Calculated properties

PBEsol gives the CoPdAu2Sn4(010) surface (space group C2/m, No. 12) (4.1 Å film) a workfunction of 4.50 eV.